With GGA-PBE, we obtain for α-Ti<sub>3</sub>C<sub>2</sub>Al a density of states within about 0.4 eV of the Fermi energy of 0.322 states/eV per atom.
Calculations on alpha-Ti<sub>3</sub>C<sub>2</sub>Si with GGA-PBEsol yield a density of states within about 0.4 eV of the Fermi energy of 0.300 states/eV per atom.
Calculations on TaCrN<sub>2</sub> [P-6, No. 174] with AM05 yield a density of states within about 0.4 eV of the Fermi energy of 0.490 states/eV per atom, a spin polarisation near the Fermi level of 59.85 % and a highest spin moment of any atom of 1.238 μ_B.
With TPSS, we obtain for NbW<sub>3</sub>Se<sub>8</sub> [Imm2, No. 44] (+3% shear strain between [001] and [010]) (remark: doubtful) a density of states within about 0.4 eV of the Fermi energy of 0.262 states/eV per atom.
Calculations on CuAl2O4 [Fd-3m] (on the lattice of CuCr2O4) with GGA-PBEsol (remark: doubtful) yield a density of states within about 0.4 eV of the Fermi energy of 0.461 states/eV per atom, a spin polarisation near the Fermi level of -75.94 % and a highest spin moment of any atom of 0.624 μ_B.
With r²SCAN, we obtain for Ti<sub>3</sub>Cu<sub>2</sub>Al [Pmmn, No. 59] (+0.8% uniaxial strain along [010]) a density of states within about 0.4 eV of the Fermi energy of 0.529 states/eV per atom.
Calculations on EuOs<sub>4</sub>Sb<sub>12</sub> [Im-3, No. 204] with GGA-PBE yield a density of states within about 0.4 eV of the Fermi energy of 0.567 states/eV per atom, a spin polarisation near the Fermi level of 27.67 % and a highest spin moment of any atom of 6.806 μ_B.
Calculations on W<sub>4</sub>Mo<sub>3</sub>N<sub>7</sub> [P-6m2, No. 187] (P-6m2 order with 21% unlike pairs) with revPBE yield a density of states within about 0.4 eV of the Fermi energy of 0.556 states/eV per atom.
Calculations on LaOs<sub>4</sub>As<sub>12</sub> [Im-3, No. 204] with LAK yield a density of states within about 0.4 eV of the Fermi energy of 0.294 states/eV per atom.
With AM05, we obtain for Fe2AlO4 spinel [Fd-3m] a density of states within about 0.4 eV of the Fermi energy of 0.456 states/eV per atom, a spin polarisation near the Fermi level of -65.77 % and a highest spin moment of any atom of 3.819 μ_B.
Calculations on SnSi<sub>3</sub> [P2<sub>1</sub>/m, No. 11] with SCAN yield a density of states within about 0.4 eV of the Fermi energy of 0.095 states/eV per atom.
With GGA-PBEsol, we obtain for WMo [R-3m, No. 166] a density of states within about 0.4 eV of the Fermi energy of 0.569 states/eV per atom and an energy relative to the Cmmm ordering of -1.993 meV per atom.
Calculations on Si<sub>7</sub>C<sub>3</sub>Ge<sub>4</sub> [Imm2, No. 44] (at 10 GPa) with GFN1-xTB (tight binding) yield a density of states within about 0.4 eV of the Fermi energy of 0.077 states/eV per atom.
With DFT-LDA, we obtain for HfMn [P-6m2] a density of states within about 0.4 eV of the Fermi energy of 1.199 states/eV per atom and a highest spin moment of any atom of 2.651 μ_B.
With GGA-PBE, we obtain for Hf<sub>3</sub>VS<sub>8</sub> [P2/m, No. 10] (-1% uniaxial strain along [010]) a density of states within about 0.4 eV of the Fermi energy of 0.272 states/eV per atom, a spin polarisation near the Fermi level of 78.00 % and a highest spin moment of any atom of 1.330 μ_B.
Calculations on MoVSn<sub>2</sub>Se<sub>8</sub> [Pm, No. 6] (+0.8% biaxial strain in the (001) plane) with DFT-LDA yield a density of states within about 0.4 eV of the Fermi energy of 0.430 states/eV per atom.
With GGA-PBE, we obtain for Be<sub>5</sub>Fe<sub>2</sub>Al<sub>4</sub> [C2/m, No. 12] (+1.2% biaxial strain in the (001) plane) a density of states within about 0.4 eV of the Fermi energy of 0.380 states/eV per atom, a strain energy per atom of 2.969 meV per atom and a direction-averaged in-plane stress σ<sub>ip</sub> (positive for tension) of 3.514 GPa.
Calculations on Zr<sub>3</sub>NbN<sub>4</sub> [I4/mmm, No. 139] with r²SCAN yield a density of states within about 0.4 eV of the Fermi energy of 0.393 states/eV per atom and an energy relative to the P4/mmm ordering of 1.108 meV per atom.
With r²SCAN, we obtain for Ga<sub>6</sub>SbBi<sub>5</sub> [Pmm2, No. 25] (+2.4% uniaxial strain along [100], other dimensions held) a density of states within about 0.4 eV of the Fermi energy of 0.081 states/eV per atom, a strain energy per atom of 4.108 meV per atom and a uniaxial normal stress (compression negative) of 1.809 GPa.
Calculations on NbZrSi<sub>2</sub>O<sub>8</sub> [I-4m2, No. 119] with LAK (remark: doubtful) yield a density of states within about 0.4 eV of the Fermi energy of 0.220 states/eV per atom.
With GGA-PBE, we obtain for CoNi<sub>3</sub>Si<sub>8</sub> [Pmmm, No. 47] (+2% biaxial strain in the (001) plane) a density of states within about 0.4 eV of the Fermi energy of 0.237 states/eV per atom, a strain energy per atom of 8.614 meV per atom and a direction-averaged in-plane stress σ<sub>ip</sub> (positive for tension) of 5.245 GPa.
Calculations on tetragonal Al12 Mo1 Ta1 Ti2 [P4/mmm] with GGA-PBEsol yield a density of states within about 0.4 eV of the Fermi energy of 0.349 states/eV per atom.
Calculations on MnFeNiO<sub>4</sub> [Imma, No. 74] with GGA-PBEsol yield a density of states within about 0.4 eV of the Fermi energy of 0.355 states/eV per atom and a highest spin moment of any atom of 3.402 μ_B.
Calculations on HfNb3Se8 [P-4m2] (at 1 GPa) with GGA-PBE (remark: doubtful) yield a density of states within about 0.4 eV of the Fermi energy of 0.832 states/eV per atom.